1. bare RuAl(110), etch step CHF3(g) → CHF2 (on 2 Ru) + F (on 1 Al and 1 Ru) (CHF3 breaking its C-F bond), 1.00 nm² cell: transition-state theory on RPBE//r²SCAN+rVV10 (remark: not checked against measurements; a lower path may exist; its electronic state is in doubt; r2SCAN+rVV10's magnetism here may be an artefact) log10 r (r in s⁻¹ per free site) from the gas phase at 1 Torr, 25 °C -22.5, log10 r (r in s⁻¹ per free site) from the gas phase at 1 Torr, 250 °C -11.3, log10 r (r in s⁻¹ per free site) from the gas phase at 1 Torr, 600 °C -5.0
2. adsorbate-free InP(001) in the 2×4 mixed-dimer structure, reaction SiH4(g) → SiH3* + H* (dissociative adsorption; SiH3 goes to the P atom and H to the In atom) at the two atoms of one dimer (bare In and bare P), 2.77 nm² surface cell: transition-state theory on r²SCAN+rVV10 (remark: this method missed its lab check on barriers) log10 r (r in s⁻¹ per free site), from the gas phase at 1 Torr and 400 °C -1.4, log10 r (r in s⁻¹ per free site), from the gas phase at 1 Torr and 550 °C -0.6, log10 r (r in s⁻¹ per free site), from the gas phase at 1 Torr and 700 °C 0.0, common logarithm of the rate constant in s⁻¹ for the adsorbed reactant to cross the barrier at 400 °C 6.2